## CuCdAlS$_3$ (#8)
r²SCAN+rVV10 results
bulk modulus: 79 GPa

## Mg$_2$InPN$_4$ (#31)
HSE06 results
atomic volume: 11.8 Å3/atom

## Gd$_2$Si$_2$O$_7$ (#14), O self-interstitial
r²SCAN results
binding energy of a single interstitial O atom: -1.64 eV
lattice volume expansion due to a single oxygen interstitial: 8.6 Å³
change in the cell's net magnetic moment due to a single oxygen interstitial: 0.00 μB

## V5Ge (Cmmm)
LDA results
enthalpy of formation: -0.20 eV/atom

## Ba$_3$Lu$_4$O$_9$ (#146)
r²SCAN+rVV10 results
bulk modulus: 124 GPa

## AgBO$_2$ (#9), N substituting for O
the study of a defect (r²SCAN, against HSE06's band edges, with one trapped carrier's self-interaction removed) results
E$_f$(defect) at E$_F$ = (E$_V$ + E$_C$)/2 for the most favorable chemical potentials: 4.45 eV

## Ca$_7$ZnV$_8$O$_{16}$ (#12)
r²SCAN results
mass per unit volume: 4.65 g/cm^3
energy above the convex hull of competing phases: 96 meV atom⁻¹
cohesive energy: 5.69 eV/atom

## TbSbTe (P4/nmm), neutral Te vacancy
r²SCAN+rVV10 results
remark: 4f moments left out
change in total cell magnetization due to one vacancy: 0.00 μB

## wurtzite BeO (P63mc), (10-10) surface
r²SCAN+rVV10 results
CBM depth below vacuum (semi-local functional): -0.92 eV
ionization energy (IE) calculated with a semilocal XC functional: 7.62 eV
measured: BeO (P63mc): electron affinity 1.5 eV

## Zn$_2$Sn$_3$O$_8$ (#186)
HSE06 results
calculated minimum direct band gap: 3.31 eV
calculated band gap in the presence of spin-orbit coupling: 3.24 eV

## Hf15Ti16FeAl16 (P-3m1)
r²SCAN results
net spin moment: 0.00 μB per atom

## betaII-Li$_2$ZnSiO$_4$, (120) slab
r²SCAN results
surface energy: 0.78 J m⁻²

## RbBiS$_2$ (#166)
r²SCAN+rVV10 results
mass per unit volume: 5.26 g/cm^3
energy above the convex hull of competing phases: -54 meV atom⁻¹
cohesive energy: 3.30 eV/atom

## BaSn(BO3)2 (R-3)
HSE06 results
HSE06 Fermi surface complexity factor for electrons: 1.1
HSE06 electron effective mass along the lightest direction: 0.54 m_0
HSE06 conduction-band effective mass in the heavy-mass direction: 1.35 m_0
minimum vertical separation between the two lowest conduction bands near the CBM (HSE06): 2.14 eV
assured N$_v$*K* for electrons (HSE06): 1.1
assured m*$_{DOS}$,e (HSE06): 0.70 m_0

## KAg$_2$PS$_4$ (#121), neutral missing Ag atom, Ag-rich
r²SCAN results
defect formation energy: 0.37 eV

## Ca5Ti2N6 (C2/c)
the study of doping limits (r²SCAN, against HSE06's band edges) results
n-type doping limit below the CBM: -0.18 eV
p-type Fermi level limit above E$_v$: 1.00 eV

## In2Te (P-3m1)
r²SCAN+rVV10 results
atomic volume: 34.5 Å3/atom

## BaMg$_2$S$_3$ (#12)
HSE06 results
calculated minimum direct band gap: 2.91 eV

## Zr₂TlN MAX phase, (10-10) surface plane
r²SCAN results
work function: 3.63 eV

## ZnAlPSe (#160)
the study of doping limits (r²SCAN, against HSE06's band edges) results
n-type doping limit below the CBM: 0.574 eV
p-type Fermi level limit above E$_v$: 0.65 eV

## GdMn2O5 (Pbam)
r²SCAN results
mass per unit volume: 6.50 g/cm^3
energy above the convex hull of competing phases: -73 meV atom⁻¹
cohesive energy: 5.78 eV/atom
measured: density 6.46 g/cm³ (X-ray)

## In$_{26}$RhN$_{27}$ (#216)
r²SCANh results
atomic volume: 15.4 Å3/atom

## Zr2TiN (P63/mmc), (10-10) surface
r²SCAN results
work function: 3.74 eV

## ordered ZnSn$_{1.875}$Si$_{0.125}$O$_5$ (#8)
r²SCANh results
atomic volume: 12.7 Å3/atom